Calculated properties

MACE-MPA-0 (machine-learned potential) run on Cu1 Ni1 Te1 (F-43m) finished: G_Hill = 20.47 GPa, Hill-averaged Young's modulus = 56.74 GPa, C11 = 105.0 GPa, C12 = 71.64 GPa, C44 = 23.45 GPa, Poisson's ratio (Hill) = 0.386
HSE06 hybrid DFT run on Fe2 Ge3 (P-4c2), neutral iron-site vacancy (VFe) (site 3 of 3), Ge-rich case, periodic cell with 40 atoms (remark: doubtful: it includes the strain energy of another functional's geometry) finished: formation energy = 1.73 eV
r2SCAN50 run on Ag1 Cl2 Li1 (I-42d) finished: theoretical width of the largest electronic gap close to EF = 7.162 eV, theoretical E_gap (HOMO-LUMO) = 7.162 eV
WC run on In12 Sc1 Sr3 (P4/mmm), neutral strontium-site vacancy (VSr) (site 1 of 2), 32-atom simulation cell, with respect to the elemental phases (remark: doubtful: it includes the strain energy of another functional's geometry) finished: formation energy = 2.30 eV